As measured, YCu3S3 (trigonal, P-3) has a band gap of 1.78 eV (conductivity). At the HSE06 level, YCu$_3$S$_3$ (R$\bar{3}$, rhombohedral) shows a computed smallest valence-to-conduction band gap at the same k-point of 2.608 eV.

According to r2SCAN0, Mg$_3$Al$_2$N$_4$ (C2/c, monoclinic) (+1.2% [100] uniaxial strain) has a computed smallest valence-to-conduction band gap at the same k-point of 5.242 eV.

At the PBE level, Sr2SbVO6 (Pm) (-2% uniaxial strain along [100]) shows a d$_{max}$ from Sr to its first coordination shell of 2.880 Å and a ⟨ε$_⊥$⟩ of 0.770 %.

According to SevenNet-l3i5 (machine-learned potential), Pb2SrInO6 (Fm-3m) has a ΔE$_f$ of -0.9 eV per atom.

According to r2SCAN, In3Al2P2As3 (R3m) has a density of 4.538 g/cm^3, a ⟨d$_{NN}$⟩ of 2.491 Å, an a-axis length of 4.138 Å, a c of 50.73 Å and an average of the 4 shortest interatomic distances from the Al site of 2.483 Å.

At the r2SCAN level, Cu$_2$GaAlO$_4$ (P$\bar{3}$m1, trigonal) shows a ΔE$_f$ of -1.9 eV per atom.

According to HSE06@PBE, GeSi$_2$N$_4$ (Pm, monoclinic) has a computed smallest valence-to-conduction band gap at the same k-point of 5.163 eV.

At the PBE level, Pd2GeSi (Pmc21) (remark: doubtful) shows an average DOS within approximately ±0.2 eV of the Fermi level of 0.245 states/eV per atom.

According to revTPSS, Ga$_2$PSb (R3m, rhombohedral) has an average DOS within approximately ±0.2 eV of the Fermi level of 0.031 states/eV per atom.

At the r2SCAN level, PbFCl-type bismuth oxybromide shows an effective mass of electrons of 0.38 m_e.

At the PBEsol level, TiIr$_3$O$_8$ (C2/m, monoclinic) (+2.4% [010] uniaxial strain) shows a d$_{max}$ from O to its first coordination shell of 2.020 Å and a ⟨ε$_⊥$⟩ of -0.911 %.

At the r2SCAN+rVV10 level, Sr$_2$HfSnO$_6$ (I4/m, tetragonal) shows an effective mass of electrons of 0.39 m_e.